| compound | case | functional | remark | vertical distance above the highest heavy atom of the adsorbate-free surface [Å] |
|---|---|---|---|---|
| clean (1̄11) face of HfO₂ in the monoclinic phase | F atom (bonded to Hf of the surface; F-surface Hf 1.96 Å) of reacted NF3 (split into NO (with O from the slab, with no bond to the surface) and 3 × F (on Hf)), adsorbed at an areal density of 0.76/nm² | r²SCAN+rVV10 | other products may be lower | 0.7 |
| bare TiN(100) surface | O atom (bonded to C, and to Ti of the surface; O-C 1.17 Å, O-surface Ti 2.50 Å) of intact adsorbed tricarbonyl(2,3-dimethylbutadiene)ruthenium, adsorbed at an areal density of 0.86/nm² | r²SCAN+rVV10 | - | 2.4 |
| clean (0001) surface of ruthenium | O atom (in C5H7O2; bonded to C, and to Ru of the surface; O-C 1.31 Å, O-surface Ru 2.03 Å) of the adsorbed product of the step Cu(acac)2 → Cu(acac)* + acac*, adsorbed at an areal density of 0.99/nm² | r²SCAN+rVV10 | the product may have lower forms | 2.0 |
| clean (110) surface of tungsten | N atom (in C6H17N3Si; bonded to 2 C and Si, and to W of the surface; N-C 1.47 to 1.48 Å, N-Si 1.85 Å, N-surface W 2.31 Å) of reacted SiH(NMe2)3 (split into C6H18N3Si (on W) and H (on W)), adsorbed at an areal density of 0.88/nm² | r²SCAN+rVV10 | other products may be lower | 2.4 |
| OH-terminated α-cristobalite SiO₂(101) bearing 4.9 single Si–OH groups per square nanometer | N atom (in C12H33N4Ti; bonded to 2 C and Ti; N-C 1.45 to 1.46 Å, N-Ti 1.98 Å) of reacted Ti(NEtMe)4 (turned into C12H33N4Ti (with H from the slab, on O)), adsorbed at an areal density of 0.61/nm² | r²SCAN+rVV10 | other products may be lower | 3.8 |
| bare β-Si3N4(0001) | Cl atom (bonded to Si of the surface; Cl-surface Si 2.05 Å) of the adsorbed product of the step HfCl3* → HfCl2* + Cl* (earlier: HfCl4 dissociates at its bond to Cl), coverage 0.67 per nm² | r²SCAN+rVV10 | the surface is metastable, as it has a lower form; the product may have lower forms | 1.5 |
| Mo(110) surface with a 1/2 ML (2×1) oxygen overlayer in threefold sites | O atom (bonded to C, and to 2 Mo of the surface; O-C 1.19 Å, O-surface Mo 2.40 to 2.56 Å) of intact adsorbed Mo(CO)6, adsorbed at an areal density of 0.89/nm² | r²SCAN+rVV10 | at best metastable, as a reacted form is lower | 1.0 |
| bare MgO(100) surface | O atom (bonded to C; O-C 1.15 Å) of intact adsorbed W(CO)6, adsorbed at an areal density of 0.71/nm² | r²SCAN+rVV10 | - | 6.1 |